[r2SCAN meta-GGA] Sn at the Σ5 (210)[001] symmetric tilt grain boundary of Ir (fcc), Ir-site substitution, solute areal density 3.03 nm⁻²: shortest Sn-Ir distance = 2.82 Å, Bader charge of the Sn solute = 1.04 e, expansion normal to the boundary, relative to the clean one = 0.15 Å